formula & symmetry & case & functional & remark & result \\
\hline
Cu & Fm-3m, No. 225 & random distribution of Mo on the Cu sublattice, 5.8 per 100 lattice sites, begun with parallel moments & PBEsol & relaxed without spin & rough share of the projected density of states at the Fermi level (on Cu) 71 %; rough share of the projected density of states at the Fermi level (on Mo) 29 % \\
CuAl2 & I4/mcm, No. 140 & random distribution of Ar on the Al sublattice, 2.9 per 100 lattice sites, or 4% of the Al sites & r²SCAN on PBEsol geometries & many defects may have changed form on relaxing & rough share of the projected density of states at the Fermi level (on Cu) 54 %; rough share of the projected density of states at the Fermi level (on Al) 44 %; rough share of the projected density of states at the Fermi level (on Ar) 2 % \\
Ni2Al3 & P-3m1, No. 164 & disorder due to antisite defects, long-range order parameter 0.50, where 1 is ordered and 0 random & r²SCAN on PBEsol geometries & the lattice partly rebuilt itself on relaxing; not fully relaxed & rough share of the projected density of states at the Fermi level (on Al) 14 %; rough share of the projected density of states at the Fermi level (on Ni) 86 % \\
NiSi & Pnma, No. 62 & random distribution of W on the Ni sublattice, 6.2 per 100 lattice sites, or 12% of the Ni sites & r²SCAN on PBEsol geometries & a cell changed shape, which a film might not allow & rough share of the projected density of states at the Fermi level (on Ni) 66 %; rough share of the projected density of states at the Fermi level (on Si) 15 %; rough share of the projected density of states at the Fermi level (on W) 19 % \\
NiAl & Pm-3m, No. 221 & random distribution of Sn on the Al sublattice, 6.1 per 100 lattice sites, or 12% of the Al sites & r²SCAN on PBEsol geometries & - & rough share of the projected density of states at the Fermi level (on Ni) 88 %; rough share of the projected density of states at the Fermi level (on Al) 8 %; rough share of the projected density of states at the Fermi level (on Sn) 4 % \\
Ir & Fm-3m, No. 225 & random distribution of Mg on the Ir sublattice, 5.8 per 100 lattice sites & r²SCAN on PBEsol geometries & - & rough share of the projected density of states at the Fermi level (on Ir) 100 %; rough share of the projected density of states at the Fermi level (on Mg) 0.0 % \\
Al & Fm-3m, No. 225 & random distribution of Ru on the Al sublattice, 2.9 per 100 lattice sites & r²SCAN on PBEsol geometries & - & rough share of the projected density of states at the Fermi level (on Al) 78 %; rough share of the projected density of states at the Fermi level (on Ru) 22 % \\
TiSi & Pnma, No. 62 & carbon atoms inserted at random interstitial positions, 6.2 per 100 lattice sites & r²SCAN on PBEsol geometries & the interstitials may not be on their most stable site & rough share of the projected density of states at the Fermi level (on Ti) 93 %; rough share of the projected density of states at the Fermi level (on Si) 5 %; rough share of the projected density of states at the Fermi level (on C) 2 % \\
Mo & Im-3m, No. 229 & random distribution of Nb on the Mo sublattice, 12.0 per 100 lattice sites & r²SCAN on PBEsol geometries & - & rough share of the projected density of states at the Fermi level (on Mo) 90 %; rough share of the projected density of states at the Fermi level (on Nb) 10 % \\
Rh & Fm-3m, No. 225 & random distribution of Cu on the Rh sublattice, 5.8 per 100 lattice sites & r²SCAN on PBEsol geometries & - & rough share of the projected density of states at the Fermi level (on Rh) 97 %; rough share of the projected density of states at the Fermi level (on Cu) 3 % \\